Computed values

Compound & Case & Method & Remark & ⁶⁷Zn C_Q [MHz] \\
\hline
amorphous InGaZnO4 (a-InGaZnO4) & Zn atom (bonded to 5 O at 1.91 to 2.13 Å), melt-quench model no. 6, without defects & HSE06 on r2SCAN geometries & such values missed their lab check; a learned potential made the glass & 18.8 \\